DFT-PBEsol run on KGeP (P3m1) finished: elastic constant C13 = 18.91 GPa, elastic constant C33 = 58.54 GPa, elastic constant C44 = 19.16 GPa, Poisson's ratio (Hill average) = 0.246, longitudinal speed of sound in a polycrystal = 4.673 km/s, transverse speed of sound in a polycrystal = 2.711 km/s